First-principles data

Ga3 Pt2 Y2 [C2/m] by DFT-r2SCAN -> number of electrons in occupied 4d states per Y atom 2.0, occupied Y 4d band center relative to the Fermi level -2.57 eV, number of electrons in occupied 5d states per Pt atom 8.9, occupied Pt 5d band center relative to the Fermi level -3.75 eV, number of electrons in occupied 4s states per Ga atom 1.1, occupied Ga 4s band center relative to the Fermi level -6.91 eV
SrNi4Ge2 [I4/mcm] by DFT-r2SCAN -> number of electrons in occupied 3d states per Ni atom 8.9, occupied Ni 3d band center relative to the Fermi level -1.83 eV, number of electrons in occupied 4s states per Ge atom 1.5, occupied Ge 4s band center relative to the Fermi level -9.38 eV, number of electrons in occupied 4p states per Ge atom 3.3, occupied Ge 4p band center relative to the Fermi level -3.75 eV
Ac2 Fe1 O6 Rh1 [P2$_{1}$/c] by r2SCAN+U -> number of electrons in occupied 3d states per Fe atom 5.7, occupied Fe 3d band centre relative to the VBM -6.50 eV, number of electrons in occupied 4d states per Rh atom 7.2, occupied Rh 4d band centre relative to the VBM -2.38 eV, number of electrons in occupied 6d states per Ac atom 1.1, occupied Ac 6d band centre relative to the VBM -3.93 eV
P1 S2 Y4 [C2/m] by DFT-r2SCAN -> number of electrons in occupied 4d states per Y atom 2.1, occupied Y 4d band center relative to the Fermi level -2.70 eV, number of electrons in occupied 3p states per P atom 3.9, occupied P 3p band center relative to the Fermi level -3.13 eV, number of electrons in occupied 3p states per S atom 4.6, occupied S 3p band center relative to the Fermi level -5.09 eV
betaI-lithium cobalt silicate by r2SCAN+U -> number of electrons in occupied 3d states per Co atom 7.2, occupied Co 3d band centre relative to the VBM -2.36 eV, number of electrons in occupied 3p states per Si atom 0.9, occupied Si 3p band centre relative to the VBM -4.77 eV, number of electrons in occupied 2p states per O atom 5.3, occupied O 2p band centre relative to the VBM -3.18 eV
Ni2 Sn1 U1 [Fm$\bar{3}$m] by DFT-r2SCAN -> number of electrons in occupied 6d states per U atom 3.3, occupied U 6d band center relative to the Fermi level -3.07 eV, number of electrons in occupied 5f states per U atom 2.9, occupied U 5f band center relative to the Fermi level -0.87 eV, number of electrons in occupied 3d states per Ni atom 8.8, occupied Ni 3d band center relative to the Fermi level -1.89 eV
LaCuSi [I41md] by DFT-r2SCAN -> number of electrons in occupied 5d states per La atom 2.2, occupied La 5d band center relative to the Fermi level -2.35 eV, number of electrons in occupied 4f states per La atom 0.2, occupied La 4f band center relative to the Fermi level -1.65 eV, number of electrons in occupied 3d states per Cu atom 9.7, occupied Cu 3d band center relative to the Fermi level -3.42 eV
Ac3 O8 Rb4 Tl1 [R$\bar{3}$m] by DFT-r2SCAN -> number of electrons in occupied 4p states per Rb atom 5.9, occupied Rb 4p band centre relative to the VBM -10.24 eV, number of electrons in occupied 6s states per Tl atom 0.9, occupied Tl 6s band centre relative to the VBM -4.83 eV, number of electrons in occupied 6p states per Tl atom 0.7, occupied Tl 6p band centre relative to the VBM -2.03 eV
RbGaH2 [Pnma] by DFT-r2SCAN -> number of electrons in occupied 1s states per H atom 1.2, occupied H 1s band centre relative to the VBM -4.15 eV
Au1 C1 Sc2 Y1 [P4/mmm] by DFT-r2SCAN -> number of electrons in occupied 4d states per Y atom 2.1, occupied Y 4d band center relative to the Fermi level -2.35 eV, number of electrons in occupied 3d states per Sc atom 1.7, occupied Sc 3d band center relative to the Fermi level -2.02 eV, number of electrons in occupied 5d states per Au atom 9.6, occupied Au 5d band center relative to the Fermi level -4.59 eV
Fe10 O11 [P$\bar{1}$] by r2SCAN+U -> number of electrons in occupied 3d states per Fe atom 6.1, occupied Fe 3d band centre relative to the VBM -4.24 eV, number of electrons in occupied 2p states per O atom 5.2, occupied O 2p band centre relative to the VBM -4.40 eV
Ga2 Li1 Pt2 Th1 [P$\bar{3}$m1] by DFT-r2SCAN -> number of electrons in occupied 4s states per Ga atom 1.2, occupied Ga 4s band center relative to the Fermi level -6.77 eV, number of electrons in occupied 4p states per Ga atom 2.3, occupied Ga 4p band center relative to the Fermi level -3.22 eV
Cs4 Pu1 S8 Th3 [R$\bar{3}$m] by r2SCAN+rVV10 -> number of electrons in occupied 5p states per Cs atom 5.9, occupied Cs 5p band center relative to the Fermi level -10.44 eV, number of electrons in occupied 6d states per Th atom 2.5, number of electrons in occupied 5f states per Th atom 0.5, occupied Th 5f band center relative to the Fermi level -3.55 eV, number of electrons in occupied 6d states per Pu atom 1.9
Sr(HSeO$_{3}$)$_{2}$ (strontium hydrogen selenite) [P$\bar{1}$] by r2SCAN+rVV10 -> number of electrons in occupied 1s states per H atom 0.3, occupied H 1s band centre relative to the VBM -6.62 eV, number of electrons in occupied 4p states per Se atom 2.2, occupied Se 4p band centre relative to the VBM -4.74 eV, number of electrons in occupied 2p states per O atom 4.9, occupied O 2p band centre relative to the VBM -2.61 eV
MoNiGa [Imma] by DFT-r2SCAN -> number of electrons in occupied 4d states per Mo atom 5.3, occupied Mo 4d band center relative to the Fermi level -2.40 eV, number of electrons in occupied 3d states per Ni atom 8.8, occupied Ni 3d band center relative to the Fermi level -2.25 eV, number of electrons in occupied 4s states per Ga atom 1.0, occupied Ga 4s band center relative to the Fermi level -8.05 eV
Al1 N3 Sr3 [P2$_{1}$/c] by DFT-r2SCAN -> number of electrons in occupied 3p states per Al atom 1.0, occupied Al 3p band centre relative to the VBM -2.33 eV, number of electrons in occupied 2p states per N atom 4.7, occupied N 2p band centre relative to the VBM -1.29 eV
P1 S4 V1 [C2/m] by r2SCAN+rVV10 -> number of electrons in occupied 3d states per V atom 3.6, occupied V 3d band centre relative to the VBM -1.80 eV, number of electrons in occupied 3p states per P atom 2.8, number of electrons in occupied 3p states per S atom 4.5, occupied S 3p band centre relative to the VBM -3.25 eV
Cl6 Ga1 Hg1 Pa1 [P$\bar{3}$1c] by r2SCAN+rVV10 -> number of electrons in occupied 5f states per Pa atom 1.6, occupied Pa 5f band centre relative to the VBM -2.90 eV, number of electrons in occupied 3p states per Cl atom 5.2, occupied Cl 3p band centre relative to the VBM -3.37 eV
Cd1 Cs1 F5 Tl2 [Immm] by DFT-r2SCAN -> number of electrons in occupied 4d states per Cd atom 9.9, occupied Cd 4d band centre relative to the VBM -5.80 eV, number of electrons in occupied 2p states per F atom 5.7, occupied F 2p band centre relative to the VBM -2.40 eV
C$_{18}$H$_{14}$OS$_{2}$ [P$\bar{1}$] by r2SCAN+rVV10 -> number of electrons in occupied 3p states per S atom 3.7, occupied S 3p band centre relative to the VBM -3.72 eV
B2 Rh1 Ta2 [P4/mbm] by DFT-r2SCAN -> number of electrons in occupied 5d states per Ta atom 3.8, occupied Ta 5d band center relative to the Fermi level -3.67 eV, number of electrons in occupied 4d states per Rh atom 8.0, occupied Rh 4d band center relative to the Fermi level -4.00 eV, number of electrons in occupied 2p states per B atom 2.6, occupied B 2p band center relative to the Fermi level -4.56 eV
Ge4 La10 N3 [I4/mmm] by DFT-r2SCAN -> number of electrons in occupied 4p states per Ge atom 3.1, occupied Ge 4p band center relative to the Fermi level -1.84 eV, number of electrons in occupied 2p states per N atom 3.8, occupied N 2p band center relative to the Fermi level -3.37 eV
Co1 Ni4 Pt3 [C2/m] by DFT-r2SCAN -> number of electrons in occupied 3d states per Co atom 7.7, occupied Co 3d band center relative to the Fermi level -2.71 eV, number of electrons in occupied 3d states per Ni atom 8.8, occupied Ni 3d band center relative to the Fermi level -2.16 eV, number of electrons in occupied 5d states per Pt atom 9.0, occupied Pt 5d band center relative to the Fermi level -4.00 eV
InSbSe3 [Cmc21] by r2SCAN+rVV10 -> number of electrons in occupied 5s states per In atom 1.1, occupied In 5s band centre relative to the VBM -6.20 eV, number of electrons in occupied 5p states per In atom 1.6, number of electrons in occupied 5s states per Sb atom 1.9, occupied Sb 5s band centre relative to the VBM -8.54 eV, number of electrons in occupied 5p states per Sb atom 2.5